| formula | symmetry | theory | result |
|---|---|---|---|
| Ti8Ni2CuAg | I4/mmm, no. 139 | r²SCAN | theoretical density 6.064 g/cc; ⟨d_NN⟩ 2.696 angstrom; unit-cell edge length a 4.193 angstrom; lattice parameter c 20.92 angstrom; mean interatomic distance between copper and its 12 nearest neighbouring atoms 2.853 angstrom; mean interatomic distance between silver and its 12 nearest neighbouring atoms 2.853 angstrom |
| Ni6TiSi2Ge2 | Amm2, no. 38 | r²SCAN | theoretical density 7.428 g/cc; ⟨d_NN⟩ 2.300 angstrom; unit-cell edge length a 3.514 angstrom; cell parameter along the b axis 6.636 angstrom; lattice parameter c 11.53 angstrom; mean interatomic distance between germanium and its 6 nearest neighbouring atoms 2.370 angstrom |